Calculated properties

According to r²SCAN-L, AgSrSi (P6$_{3}$/mmc) has a formation energy of -0.31 eV/atom.
At the HSE06 level, GaAl2AsBi2 (P3m1) (remark: doubtful: it includes the strain energy of another functional's geometry) shows a formation energy of -0.14 eV/atom.